Calculated properties

formula  space group  system  theory  remark  result
monoclinic MgPb3S4  C2/m  -  TPSSh  -  theoretical smallest direct gap 1.814 eV
Nb2WMo4  Fmm2  -  r2SCAN  -  volume 16.3 Å³/atom
orthorhombic Co5Pt6  Immm  -  TM  -  density of states within about 0.4 eV of the Fermi level 1.039 states/eV per atom; spin polarisation near the Fermi level -49.90 %; largest spin moment on one atom 2.034 μB
tetragonal Mg5Pd4Pt  P4/mmm  shear strain of +2.25% between the [100] and [001] directions  mBEEF  -  energy relative to the unstrained cell 1.956 meV/atom; shear stress 1.815 GPa
triclinic ScAu3O6  P-1  -  DD-PBE0  -  theoretical band gap 2.16 eV
rhombohedral Pb4SrTe5  R-3m  -  r2SCAN  -  mean electron effective mass 0.20 m_e
rhombohedral AlGa4NAs4  R3m  -  PBEsol  -  density of states within about 0.2 eV of the Fermi level 0.043 states/eV per atom
monoclinic Ca2ZrPbO6  P2_1/c  using the Sr2ZrPbO6 cell parameters  HSE06  -  onset of strong absorption (10 per μm) 3.852 eV; reflectance at 589 nm 13.46 %; refractive index at 589 nm 2.159; extinction coefficient at 589 nm 0.000; refractive index at 193 nm 2.591; extinction coefficient at 193 nm 0.378
tetragonal KCdCl2Br  P4/mmm  -  r2SCAN  doubtful  hole mass (harmonic mean over directions) 0.564 m_e
monoclinic Y3ScGeBiSe2  Pm  using the Y3ScGeBiTe2 cell parameters  r2SCAN  -  mean distance to the nearest neighbour 2.945 Å; mean distance from the Se site to its 6 nearest neighbours 3.088 Å
tetragonal NbCo2Al  P4/mmm  -  r2SCAN  -  elastic Debye temperature 515.4 K
K2TiWN4  I-4  -  r2SCAN+SOC  -  theoretical smallest direct gap 2.400 eV
monoclinic HfSnSe2Te2  Pm  under biaxial strain of -3% in the (001) plane, other dimensions fixed  rev-vdW-DF2  -  density of states within about 0.4 eV of the Fermi level 0.333 states/eV per atom; energy relative to the unstrained cell 18.08 meV/atom; mean in-plane stress, positive in tension -3.432 GPa
orthorhombic MgCu2GeTe4  Amm2  -  PBEsol  -  density of states within about 0.2 eV of the Fermi level 0.357 states/eV per atom
orthorhombic RuFeIr4  Pmmm  -  LDA  doubtful  magnetocrystalline anisotropy (positive for an easy axis) -0.251 meV/atom; magnetocrystalline anisotropy per volume (positive for an easy axis) -3.073 MJ/m³
orthorhombic Ag7Ga  Fmmm  -  MACE-MPA-0 (machine-learned potential)  -  lowest optical phonon at the zone centre (negative if imaginary) 53.80 cm⁻¹
monoclinic ordered Rb1.5K0.5CuP  Pm  -  r2SCAN  -  mean electron effective mass 0.43 m_e
B19 WIr  Pmma  -1.2% uniaxial strain along [001]  PBEsol  -  density of states within about 0.2 eV of the Fermi level 0.586 states/eV per atom; mean Fermi velocity 5.699 10⁵ m/s; energy relative to the unstrained cell 3.705 meV/atom; uniaxial stress, positive in tension -6.741 GPa
tetragonal KMg4As3  P4/mmm  -  r2SCAN  -  density 2.949 g/cm³; mean distance to the nearest neighbour 2.772 Å; lattice constant a 4.430 Å; lattice constant c 10.36 Å; mean distance from the Mg site to its 4 nearest neighbours 2.692 Å
orthorhombic Cu3GaS6  Cmmm  -  MACE-MPA-0 (machine-learned potential)  -  lowest optical phonon at the zone centre (negative if imaginary) -64.66 cm⁻¹
cubic Mg3Cu3As4  P-43m  -  r2SCAN  -  density of states within about 0.2 eV of the Fermi level 0.470 states/eV per atom
orthorhombic VTiSi4  F222  under biaxial strain of +1.5% in the (001) plane  MACE-MPA-0 (machine-learned potential)  -  volume 13.5 Å³/atom
MgCd8  I4/mmm  -  r2SCAN+D3(BJ)  -  density of states within about 0.2 eV of the Fermi level 0.336 states/eV per atom
hexagonal hafnium monosilicide (HfSi)  P6_3/mmc  -  HSE06  -  theoretical band gap 0.00 eV
monoclinic Au2ZnSiS4  Pc  -  PET-MAD-S 1.6 (machine-learned potential)  -  lowest optical phonon at the zone centre (negative if imaginary) 33.47 cm⁻¹
cubic SrBaHfVO6  F-43m  NM calculation  PBEsol  -  density of states within about 0.4 eV of the Fermi level 0.394 states/eV per atom; energy relative to the ferromagnetic start 49.44 meV per V atom
CsRbOsO4  I-4  I-4 order with 78% unlike pairs  SevenNet-l3i5 (machine-learned potential)  -  formation energy -1.35 eV/atom
Ti4GaS8  F-43m  -  r2SCAN  -  bulk modulus 69 GPa
tetragonal Rh5Fe  P4/mmm  -  PBEsol  -  elastic constant C33 403.0 GPa; elastic constant C44 190.8 GPa; highest zone-centre vibration of the computed cell 265.8 cm⁻¹; largest spin moment on one atom 2.484 μB; Poisson's ratio (Hill average) 0.252; longitudinal speed of sound in a polycrystal 6.255 km/s
orthorhombic TiSSe  I2_12_12_1  [010] axis strained by +2%, remaining dimensions unchanged  PBEsol  -  static dielectric constant 12.2
orthorhombic ordered CdS0.125Se0.25Te0.625  Pmm2  -  Stillinger-Weber (force field)  -  volume 31.1 Å³/atom
orthorhombic ZrTaNb6  Amm2  shear strain of +1.2% between the [001] and [010] directions  PBEsol  -  theoretical band gap 0.00 eV